First-principles data

formula  case  theory  remark  result
tetragonal (P42/nmc) Hf0.25Zr0.75O2 with Ge on 3.12% of the cation sites  stress-free, one quasi-random Zr24Hf7GeO64 cell  r2SCAN+rVV10  -  average transverse effective charge Z*_T of Ge 3.86 e; average transverse effective charge Z*_T of Zr 5.41 e; average transverse effective charge Z*_T of Hf 5.36 e; average transverse effective charge Z*_T of O -2.68 e
monoclinic (P21/c) ZrO2 with Ge on 9.38% of the cation sites  stress-free, one quasi-random Zr29Ge3O64 cell  r2SCAN+rVV10  the monoclinic phase is strongly distorted  average transverse effective charge Z*_T of Ge 4.35 e; average transverse effective charge Z*_T of Zr 5.28 e; average transverse effective charge Z*_T of O -2.59 e
Ge-doped monoclinic Hf₀.₅Zr₀.₅O₂ (P21/c) with 6.25% of cation sites substituted  +1% biaxial strain relative to the polar phase's (001) plane, lowest-energy orientation for this phase, one Hf₁₅Zr₁₅Ge₂O₆₄ SQS cell  r2SCAN+rVV10  -  average transverse effective charge Z*_T of Ge 4.44 e; average transverse effective charge Z*_T of Hf 5.16 e; average transverse effective charge Z*_T of Zr 5.26 e; average transverse effective charge Z*_T of O -2.58 e
tetragonal (P42/nmc) ZrO2 with Ge on 18.8% of the cation sites  stress-free, one quasi-random Zr26Ge6O64 cell  r2SCAN+rVV10  -  average transverse effective charge Z*_T of Ge 4.15 e; average transverse effective charge Z*_T of Zr 5.37 e; average transverse effective charge Z*_T of O -2.57 e
polar orthorhombic (Pca21) Hf0.5Zr0.5O2 with Ge on 6.25% of the cation sites and uncompensated vacancies on 3.12% of the O sites  stress-free, one quasi-random Hf15Zr15Ge2O62 cell  r2SCAN+rVV10  -  average transverse effective charge Z*_T of Ge 2.90 e; average transverse effective charge Z*_T of Hf 5.24 e; average transverse effective charge Z*_T of Zr 5.34 e; average transverse effective charge Z*_T of O -2.65 e
Ge-doped monoclinic ZrO₂ (P21/c) with 25% of cation sites substituted  0 GPa, Zr₂₄Ge₈O₆₄ quasirandom supercell, single configuration  r2SCAN+rVV10  the monoclinic phase is strongly distorted  average transverse effective charge Z*_T of Ge 4.38 e; average transverse effective charge Z*_T of Zr 5.26 e; average transverse effective charge Z*_T of O -2.52 e
Ge-doped tetragonal HfO₂ (P42/nmc) with 25% of the cation sites substituted  0 GPa, Hf₂₄Ge₈O₆₄ quasirandom supercell, single configuration  r2SCAN+rVV10  the tetragonal cell is distorted, and is tetragonal only on average; the cell is held, and may deform if free  average transverse effective charge Z*_T of Ge 4.17 e; average transverse effective charge Z*_T of Hf 5.16 e; average transverse effective charge Z*_T of O -2.45 e
Ge-doped tetragonal ZrO₂ (P42/nmc) with 6.25% of the cation sites substituted  0% biaxial strain relative to the polar phase's (111) plane, lowest-energy orientation for this phase, one Zr₃₀Ge₂O₆₄ SQS cell  r2SCAN+rVV10  -  average transverse effective charge Z*_T of Ge 3.88 e; average transverse effective charge Z*_T of Zr 5.42 e; average transverse effective charge Z*_T of O -2.66 e